{"formula": "Ca2 Cd2 S5 Sr1", "sg": "R3m", "xc": "G0W0 with spin-orbit coupling", "calculated band gap [eV]": 3.88}
{"formula": "Ba5 P1 Sb2", "sg": "C2/c", "xc": "r2SCAN+rVV10", "calculated band gap [eV]": 0.00}
{"formula": "Hf3 Ni1 S6", "sg": "C2/m", "xc": "HSE06 hybrid DFT", "calculated least direct gap [eV]": 1.58, "calculated band gap with spin-orbit coupling [eV]": 0.92}
{"formula": "Nb9O21(PO4)", "sg": "I-4", "xc": "HSE06 hybrid DFT", "calculated least direct gap [eV]": 3.88, "calculated band gap with spin-orbit coupling [eV]": 3.69}
{"formula": "Fe4 Sc1 Si2", "sg": "Pnnm", "xc": "r2SCAN meta-GGA", "density [g/cm³]": 5.84, "cohesive energy [eV/atom]": 4.96, "states at Fermi level [per eV per atom]": 0.493}
{"formula": "gallium orthoniobate (GaNbO4)", "sg": "C2/m", "xc": "the study of doping limits (r2SCAN, against HSE06's band edges)", "n-type doping limit below the conduction-band bottom [eV]": 0.34}
{"formula": "Ba3 O7 Si2", "sg": "C2/c", "xc": "r2SCAN meta-GGA", "volume [Å³ per atom]": 17.0}
{"formula": "Ca1 Cd3 Cl1 H1 Hg3 O7", "sg": "C2/m", "xc": "G₀W₀@r2SCAN (with r2SCAN's spin-orbit coupling added)", "calculated least direct gap by G0W0 with spin-orbit coupling [eV]": 2.67, "calculated excess of the least direct gap over the band gap by G0W0 with spin-orbit coupling [eV]": 0.04}
{"formula": "TeSe2", "sg": "Pbca", "xc": "r2SCAN+rVV10", "formation energy [eV per atom]": 0.09}
{"formula": "Cu2 Sc1 Te4 Y1", "sg": "P2/m", "case": "NSP calculation", "xc": "HSEsol", "formation energy [eV per atom]": -1.04}
{"formula": "Hf2 N9 Na1 Sc6", "sg": "R3m", "xc": "r2SCAN meta-GGA", "volume [Å³ per atom]": 11.8}
{"formula": "Be7 Co4 Si1 Ti3", "sg": "R-3m", "xc": "r2SCAN meta-GGA", "volume [Å³ per atom]": 10.5}
{"formula": "Be2GeSiP4", "sg": "I-42m", "case": "(001) surface", "xc": "r2SCAN+rVV10", "surface energy [J/m²]": 1.42}
{"formula": "carborundum (SiC)", "sg": "P2_1", "xc": "r2SCANh", "magnetic moment [μB per atom]": 0.00}
{"formula": "Li1 O3 Ru1", "sg": "C2/c", "xc": "r2SCAN meta-GGA", "shear modulus [GPa]": 33, "Young's modulus [GPa]": 89}
{"formula": "Si1 Sn1 Sr2 Zn2(011) slab", "sg": "Pmmn", "xc": "r2SCAN meta-GGA", "adsorption energy of whole NH3 in r2SCAN [eV]": -0.77}